Q: What does r2SCAN meta-GGA give for tetragonal Mg2HgZnS4 (space group I-42m, no. 121) (remark: signs depend on the cell's orientation)?
A: The Pockels coefficient (r63) is 4.20 pm/V and the Pockels coefficient (r41) is 2.93 pm/V.